r2SCAN+D3(BJ) predicts that BiSbTe5 (Cm) (-3% uniaxial strain along [010]) has a strain energy per atom of 5.446 meV atom⁻¹ and a uniaxial stress (tension positive) of -1.576 GPa.